Simulation summary

1. α-cristobalite SiO2(101) with 4.9 single silanols per nm², reaction O-HfCl(OH)2* + H2O → O-Hf(OH)3* + HCl (co-reactant's ligand exchange; following O-H* + HfCl4 → O-HfCl3* + HCl and then O-HfCl3* + H2O → O-HfCl2(OH)* + HCl and then O-HfCl2(OH)* + H2O → O-HfCl(OH)2* + HCl; the grafted Hf is bonded to one O and one OH of the surface), 1.63 nm² cell: HSE06-D3(BJ)//r²SCAN+rVV10 (remark: r2SCAN+rVV10 missed its lab check on barriers; the saddle may be that of another motion) Ea from the adsorbed state 0.85 eV, relative energy of the transition state (zero = separated reactants) 0.15 eV, reverse barrier from the adsorbed products 0.10 eV, energetic span δE, max(Ej − Ei) with state j after state i, desorption included 1.14 eV
2. Si(100)-(2×1):H with one H on each dimer atom, etch step (*Si)2(*SiH)SiH + H2(g) → (*Si)(*SiH)SiH2 + *SiH (H2 breaking the Si-Si back bond), simulation cell with a 1.18 nm² cross-section parallel to the surface: ωB97M-V//r²SCAN+rVV10 with a CCSD(T) cluster correction (remark: r2SCAN+rVV10 missed its lab check on barriers) Ea from the adsorbed state 2.95 eV, apparent activation barrier relative to the separated reactants 2.88 eV, Ea,rev 2.34 eV, highest overall barrier between any state and a later state on the energy profile 2.95 eV
3. β-Si3N4(0001) terminated with 6.0 NH2 and 6.0 NH groups per nm², reaction N-H* + AlMe3 → N-AlMe2* + CH4 (first ligand exchange), cell cross-section 1.50 nm² parallel to the surface: ωB97M-V//r²SCAN+rVV10 (remark: r2SCAN+rVV10 missed its lab check on barriers) Ea from the adsorbed state 1.35 eV, relative energy of the transition state (zero = separated reactants) -0.11 eV, reverse barrier from the adsorbed products 1.40 eV
4. Si(001)-(2×1) with all other surface sites capped by H, reaction SiH3Cl(g) → SiH3* + Cl* (dissociative adsorption; SiH3 goes to the Ge atom and Cl to the Si atom) at the two atoms of one dimer (bare Si and bare Ge), cell cross-section 2.36 nm² parallel to the surface: HSE06-D3(BJ)//r²SCAN+rVV10 (remark: r2SCAN+rVV10 missed its lab check on barriers) Ea from the adsorbed state 0.19 eV, relative energy of the transition state (zero = separated reactants) -0.34 eV, reverse reaction barrier 1.98 eV, energetic span δE, max(Ej − Ei) with state j after state i 0.19 eV